SOGGA11 run on ordered PbSnTe0.5Se1.5 (Cm) (remark: doubtful: it includes the strain energy of another functional's geometry) finished: energy of mixing from PbSnSe2 and PbSnTe2 in the P21/m structure = 52.57 meV/atom
SOGGA11 run on ordered PbSnTe1.5Se0.5 (Cm) (remark: doubtful: it includes the strain energy of another functional's geometry) finished: energy of mixing from PbSnSe2 and PbSnTe2 in the P21/m structure = 69.85 meV/atom